{"compound": "α-cristobalite SiO2(101) surface with 4.9 single silanol groups/nm²", "system": "reaction Y-O-H* + Sn(NMe2)4 → Y-O-Sn(NMe2)3* + HNMe2 (next cycle's ligand exchange; following O-H* + YCp3 → O-Y(C5H5)2* + CpH and then O-Y(C5H5)2* + H2O → O-Y(C5H5)(OH)* + CpH and then O-Y(C5H5)(OH)* + H2O → O-Y(OH)2* + CpH; the grafted Y is bonded to three O and one OH of the surface), cell area 1.63 nm²", "method": "r²SCAN+rVV10", "remark": "a surface group had already gained or lost an atom, unlike in the equation; the starting fragment isn't quite the equation's", "highest occupied level of the slab relative to the vacuum level after the reaction and removal of any gaseous product [eV]": -5.25, "lowest unoccupied eigenvalue of the final-state slab (E_vac = 0, any gas-phase product removed) [eV]": -1.45, "difference in surface-normal dipole per cell, reacted surface without any gaseous product minus the step's starting surface (positive towards the vacuum) [e Å]": 0.67}